First-principles data

## Ag2HgGeSOTe2 in P1, triclinic
LDA results
remark: doubtful: it includes the strain energy of another functional's geometry
energy of mixing from Ag2HgGeS2Te2 and Ag2HgGeO2Te2 in the C2 structure: 35.73 meV/atom